First-principles data

With PBEsol, we obtain for Ca2Al3GaB4O14 (space group R3, no. 146) an electron band mass of 0.60 mₑ.
With HSE06+D3, we obtain for bismuth telluride (space group R3m, no. 160) an electron band mass of 0.11 mₑ. Experiment gives Bi2Te3 (tetradymite, R-3m) an electron mass of 0.58 m_e (density-of-states).